First-principles data

rhombohedral Cu4SrAs2 [R-3m], (10-14) facet, top layer Cu, then Cu and SrAs2 by DFT (r2SCAN) => Cu surface-atom displacement along the outward normal, referenced to the slab center -0.47 Å
MgNi2Sn2 [Pmmn], (100) surface, ending in MgNi2Sn2 over MgNi2Sn2 by DFT (r2SCAN) => Mg surface-atom displacement along the outward normal, referenced to the slab center 0.12 Å, Ni surface-atom displacement along the outward normal, referenced to the slab center -0.17 Å, Sn surface-atom displacement along the outward normal, referenced to the slab center 0.12 Å
orthorhombic Ti3C2N [Immm], (101) facet, top layer TiC, then TiN by DFT (r2SCAN) => Ti surface-atom displacement along the outward normal, referenced to the slab center -0.15 Å, C surface-atom displacement along the outward normal, referenced to the slab center -0.01 Å
tetragonal InCuPt2 [P4/mmm], (001) facet, top layer half a plane of CuIn, then 2 Pt by DFT (r2SCAN) => Cu surface-atom displacement along the outward normal, referenced to the slab center -0.47 Å, In surface-atom displacement along the outward normal, referenced to the slab center -0.10 Å
tetragonal VTe4 [P4/mcc], (100) facet, top layer Te, then Te and V by r2SCAN+rVV10 => Te surface-atom displacement along the outward normal, referenced to the slab center -0.21 Å
hcp elemental erbium, (10-10) facet, top layer Er, then Er by DFT (r2SCAN) => Er surface-atom displacement along the outward normal, referenced to the slab center -0.09 Å
Ti2NbC2 [C2/c], (101) surface, ending in Ti2NbC2 over Ti2NbC2 by DFT (r2SCAN) => C surface-atom displacement along the outward normal, referenced to the slab center -0.03 Å, Ti surface-atom displacement along the outward normal, referenced to the slab center -0.25 Å, Nb surface-atom displacement along the outward normal, referenced to the slab center 0.02 Å
tetragonal ZrHf4C4 [I4/m], (110) facet, top layer half a plane of Zr, then HfC by DFT (r2SCAN) => Zr surface-atom displacement along the outward normal, referenced to the slab center -0.17 Å
tetragonal Ir2LaGe2 [P4/nmm], (100) facet, top layer Ir2LaGe2, then Ir2LaGe2 by DFT (r2SCAN) => La surface-atom displacement along the outward normal, referenced to the slab center -0.14 Å
orthorhombic AuCa [Cmcm], (110) facet, top layer Ca, then Au by DFT (r2SCAN) => Ca surface-atom displacement along the outward normal, referenced to the slab center -0.16 Å
orthorhombic Pd4Y5Si6 [Immm], (100) facet, top layer Pd4Y5Si6, then Pd4Y5Si6 by DFT (r2SCAN) => Pd surface-atom displacement along the outward normal, referenced to the slab center -0.21 Å, Si surface-atom displacement along the outward normal, referenced to the slab center 0.03 Å
hexagonal VNb3Se6 [P6_322], (10-10) facet, top layer half a plane of Nb2Se4, then Nb2VSe4 by DFT (r2SCAN) => Se surface-atom displacement along the outward normal, referenced to the slab center 0.12 Å, Nb surface-atom displacement along the outward normal, referenced to the slab center -0.37 Å
monoclinic CrO2F2 (chromium difluoride dioxide) [P2_1/c], (001) facet, top layer F, then O by r2SCAN+rVV10 => F surface-atom displacement along the outward normal, referenced to the slab center 0.21 Å
orthorhombic Ag2GeO3 (silver metagermanate) [P2_12_12_1], (011) facet, top layer half a plane of Ag, then Ag by DFT (r2SCAN) => Ag surface-atom displacement along the outward normal, referenced to the slab center -0.71 Å
rhombohedral Nb6SrK2Cl18 [R-3], (01-12) facet, top layer Cl, then K, 2 Cl and Nb by DFT (r2SCAN) => Cl surface-atom displacement along the outward normal, referenced to the slab center -0.06 Å
B2 TiRh [Pm-3m], (111) surface, ending in half a plane of Ti over Rh by DFT (r2SCAN) => Ti surface-atom displacement along the outward normal, referenced to the slab center -0.20 Å
monoclinic ScAgBaTe3 [P2_1/m], (001) facet, top layer Te, then Te and Sc by r2SCAN+rVV10 => Te surface-atom displacement along the outward normal, referenced to the slab center 0.04 Å
triclinic AuSb2F12 [P-1], (001) facet, top layer F, then F and SbF by r2SCAN+rVV10 => F surface-atom displacement along the outward normal, referenced to the slab center 0.02 Å
C14H9CuNO5 [P21], (10-1) surface, ending in CuO2H2 over C2H by r2SCAN+rVV10 => O surface-atom displacement along the outward normal, referenced to the slab center 0.05 Å, Cu surface-atom displacement along the outward normal, referenced to the slab center -0.17 Å
orthorhombic SnCoDy [Pnma], (001) facet, top layer Dy, then Sn by DFT (r2SCAN) => Dy surface-atom displacement along the outward normal, referenced to the slab center -0.31 Å
monoclinic CaAs2 [P2_1/m], (10-2) facet, top layer As, then Ca, As and As by DFT (r2SCAN) => As surface-atom displacement along the outward normal, referenced to the slab center 0.13 Å
tetragonal Pt2ErSi2 [I4/mmm], (001) facet, top layer half a plane of Er, then Si by DFT (r2SCAN) => Er surface-atom displacement along the outward normal, referenced to the slab center -0.46 Å
orthorhombic GaY3S6 [Cmc2_1], (010) facet, top layer 2 S, then S by DFT (r2SCAN) => S surface-atom displacement along the outward normal, referenced to the slab center 0.21 Å
monoclinic PdSeO4 (palladium(II) selenate) [C2/c], (110) facet, top layer half a plane of Pd, then 2 O by DFT (r2SCAN) => Pd surface-atom displacement along the outward normal, referenced to the slab center -1.30 Å
tetragonal Cu2YO4 [I4_1/a], (110) facet, top layer half a plane of Y, then O by DFT (r2SCAN) => Y surface-atom displacement along the outward normal, referenced to the slab center -0.23 Å
monoclinic CrP2 (chromium diphosphide) [C2/m], (20-1) facet, top layer P, then P and Cr by DFT (r2SCAN) => P surface-atom displacement along the outward normal, referenced to the slab center 0.03 Å
WPt2 [Immm], (011) surface, ending in Pt over W by DFT (r2SCAN) => Pt surface-atom displacement along the outward normal, referenced to the slab center -0.06 Å
trigonal TaBiSrO6 [P-31c], (10-10) facet, top layer Bi (out of BiTa), then half a plane of O, half a plane of O, Ta (out of BiTa) and Sr2O4 by DFT (r2SCAN) => Bi surface-atom displacement along the outward normal, referenced to the slab center 0.01 Å
monoclinic AuCa2Si2 [C2/m], (010) facet, top layer AuCa2Si2, then AuCa2Si2 by DFT (r2SCAN) => Au surface-atom displacement along the outward normal, referenced to the slab center -0.25 Å, Si surface-atom displacement along the outward normal, referenced to the slab center 0.01 Å
triclinic TiHf7O16 [P-1], (01-1) facet, top layer 2 O, then 2 O and HfTiO2 by DFT (r2SCAN) => O surface-atom displacement along the outward normal, referenced to the slab center 0.01 Å
orthorhombic ZnTmCsTe3 [Cmcm], (010) facet, top layer half a plane of Cs, then half a plane of Cs and 2 Te by r2SCAN+rVV10 => Cs surface-atom displacement along the outward normal, referenced to the slab center -0.31 Å
orthorhombic SbAsS3 [Pnma], (102) facet, top layer half a plane of S, then Sb by r2SCAN+rVV10 => S surface-atom displacement along the outward normal, referenced to the slab center 0.00 Å